Within our DFT code (LDA, charged gate), H/Si₂/CH3 under 2% compressive strain with a hole density of 5×10¹² cm⁻² is found to have an electric-field-induced band gap shift of -8 meV, a gate bias (VG) of -0.576 V and a capacitive equivalent thickness of 1.79 nm.
H|Ge2|CN at +3% strain with 19×10¹² electrons per cm² was studied in VASP (PBE, rigid bands), where its electric-field-induced band gap shift equals -44 meV and its gate bias (VG) equals 2.09 V.
Within our DFT code (LDA, rigid bands), H|Ge1Si1|H at +1% strain with 6×10¹² electrons per cm² is found to have an electric-field-induced band gap shift of 9 meV, a gate bias (VG) of 1.18 V and a capacitive equivalent thickness of 2.07 nm.
Within our DFT code (LDA, charged gate), CN|Si2Ge1|H with 20×10¹² holes per cm² is found to have an electric-field-induced band gap shift of -79 meV.
Cl|Si2Ge2|CN with 6×10¹² electrons per cm² was studied in our DFT code (LDA, rigid bands), where its electric-field-induced band gap shift equals -124 meV.
Within VASP (PBE, rigid bands), H|Si2Ge1|CH3 at +1% strain with 5×10¹² holes per cm² is found to have an electric-field-induced band gap shift of -99 meV.